[detailed balance with unit sticking on optB88-vdW//rev-vdW-DF2] cyclo[C(CH2CH3)CH2CH2CH2CH2CH] adsorbed on Mo(111) (remark: the same calculation in rev-vdW-DF2 missed its lab check on binding energies): log10 of the desorption rate constant in s⁻¹ (200 °C) = 3.1, log10 of the desorption rate constant in s⁻¹ (300 °C) = 5.8, log10 of the desorption rate constant in s⁻¹ (400 °C) = 7.7